DFT results

Mg7CuO8 (magnesium copper oxide) (P4/mmm, tetragonal) by MACE-MPA-0 (machine-learned potential) → C44 119.0 GPa, Poisson's ratio (Voigt–Reuss–Hill average) 0.236, longitudinal wave velocity of the polycrystalline aggregate 8.636 km s⁻¹, polycrystalline shear wave velocity 5.074 km s⁻¹, Debye temperature from elastic constants 786.3 K
Ru2RhAl4 intermetallic (R-3m, rhombohedral) by PET-OMat-S (machine-learned potential) → C44 24.18 GPa, Poisson's ratio (Voigt–Reuss–Hill average) 0.363, longitudinal wave velocity of the polycrystalline aggregate 5.835 km s⁻¹, polycrystalline shear wave velocity 2.704 km s⁻¹, Debye temperature from elastic constants 367.7 K
V9W4 intermetallic (R-3m, rhombohedral) by PET-OMat-S (machine-learned potential) → C44 74.40 GPa, Poisson's ratio (Voigt–Reuss–Hill average) 0.338, longitudinal wave velocity of the polycrystalline aggregate 5.481 km s⁻¹, polycrystalline shear wave velocity 2.709 km s⁻¹, Debye temperature from elastic constants 372.7 K
4H-Ge (P63/mmc) by Tersoff (force field) → C44 53.64 GPa, Poisson's ratio (Voigt–Reuss–Hill average) 0.195, HV (empirical estimate) 8.769 GPa, longitudinal wave velocity of the polycrystalline aggregate 5.362 km s⁻¹, polycrystalline shear wave velocity 3.301 km s⁻¹, Debye temperature from elastic constants 383.4 K [lab value: Ge (Fd-3m): longitudinal speed of sound 5.41 km/s, transverse speed of sound 3.26 km/s; Ge (cubic, Fd-3m): Poisson's ratio 0.278; Ge (diamond, Fd-3m): Knoop hardness 780 kgf/mm², or 7.65 GPa (300 K), Debye temperature 360 K (mean value)]